Simulation summary

r²SCAN gives LiIBr2 in P6_3/mmc, hexagonal (uniaxially strained by +2% along [1-100], zero transverse strain) an E_strained − E_unstrained of 0.821 meV atom⁻¹ and a stress along the uniaxial loading direction (positive for tension) of 0.404 GPa.
rVV10 predicts that Ca3BiBrCl2 in P4/mmm has a min. optical phonon freq. at Γ (imag. as negative) of -30.93 1/cm.
rSCAN gives ScCuSi in P6_3/mmc, hexagonal ((0001) in-plane biaxial strain of -0.8%) a mean density of states in a window of roughly ±0.2 eV centred on EF of 0.398 states/eV per atom, an E_strained − E_unstrained of 1.769 meV atom⁻¹ and a ⟨σ∥⟩ (tension positive) of -2.046 GPa.
MACE-MPA-0 (machine-learned potential) predicts that Cs2KIrH6 in Fm-3m has an enthalpy of formation of -0.4 eV/atom.
PET-MAD-S 1.6 (machine-learned potential) gives Ti2TaAl3 in Cmmm a min. optical phonon freq. at Γ (imag. as negative) of 183.8 1/cm.
r²SCAN gives BAl2N3 in Cmc2_1, orthorhombic an average volume per atom of 9 Å3/atom.
HSE06 predicts that Sc3Sb2Se in Immm, orthorhombic has an average volume per atom of 24 Å3/atom.
revTPSS predicts that PbGaAlO4 in P4/nbm, tetragonal (remark: doubtful) has a CBM effective mass of 0.70 m₀.
HSE06 predicts that LaPdGa in C2/m (remark: doubtful: it includes the strain energy of another functional's geometry) has an enthalpy of formation of -0.9 eV/atom.
AM05 predicts that ScAlN2 in P-4m2, tetragonal ((110) in-plane biaxial strain of +1%) has an E_strained − E_unstrained of 1.038 meV atom⁻¹ and a ⟨σ∥⟩ (tension positive) of 1.435 GPa.
optB88-vdW predicts that Pt5Au in P4/mmm (-1.2% biaxial strain in the (001) plane) has an average volume per atom of 16 Å3/atom.
PBEsol gives PbGe2Si2 in Imm2 (remark: without LO-TO splitting) a top zone-centre optical mode of 428 1/cm.
OFR2 predicts that ScMgAl in Imma, orthorhombic has a mean density of states in a window of roughly ±0.2 eV centred on EF of 0.905 states/eV per atom.
r²SCAN predicts that GaAl4N5 in I4/m, tetragonal has a min. optical phonon freq. at Γ (imag. as negative) of 248.4 1/cm, a κl,avg (300 K) of 30.47 W/(m·K), a basal-plane (⊥ c) lattice thermal conductivity at T = 300 K of 30.82 W/(m·K), a lattice thermal conductivity in the c direction at 300 K of 29.78 W/(m·K) and a directionally averaged lattice thermal conductivity at 300 K without isotope scattering of 30.69 W/(m·K).
BLYP gives LuGeNO2 in Imma (remark: doubtful: it includes the strain energy of another functional's geometry) an enthalpy of formation of -1.6 eV/atom.
HSE06 predicts that Cd2Zn3S2Te3 in R3m, rhombohedral has a calculated Eg of 1.0 eV.
PET-OMAD-S (machine-learned potential) gives In2SnPb in I-4m2, tetragonal (uniaxially strained by -1% along [010]) (remark: doubtful: it relaxed to a cell whose proportions differ from the given one's by over 8%) a min. optical phonon freq. at Γ (imag. as negative) of 45.20 1/cm.
TM gives Ga5Al2NAs6 in R3m, rhombohedral (remark: doubtful: it includes the strain energy of another functional's geometry) an enthalpy of formation of -0.2 eV/atom.
r²SCAN predicts that ZnC4H4Se4 in C2 has a static εr of 5.
BLYP gives Cs2K3LiF6 in C2, monoclinic (remark: doubtful: it includes the strain energy of another functional's geometry) an enthalpy of formation of -2.8 eV/atom.
GFN1-xTB (tight binding) predicts that α-Ti in P63/mmc (+1.5% shear strain between [11-20] and [1-100]) has an E_strained − E_unstrained of 0.796 meV atom⁻¹ and a τ of 0.936 GPa.
r²SCAN predicts that Mg4ZnO5 in I4/m, tetragonal ((100) in-plane biaxial strain of +1.5%) has a κl,avg (300 K) of 16.10 W/(m·K), a basal-plane (⊥ c) lattice thermal conductivity at T = 300 K of 16.40 W/(m·K), a lattice thermal conductivity in the c direction at 300 K of 15.51 W/(m·K) and a directionally averaged lattice thermal conductivity at 300 K without isotope scattering of 16.53 W/(m·K).
MACE-MPA-0 (machine-learned potential) gives Zn2GaAl in C2/m, monoclinic (remark: doubtful: it relaxed to a cell whose proportions differ from the given one's by over 8%; without LO-TO splitting) a top zone-centre optical mode of 227 1/cm.
TM predicts that Hf4RhZn in P4/mmm, tetragonal has a mean density of states in a window of roughly ±0.2 eV centred on EF of 0.607 states/eV per atom.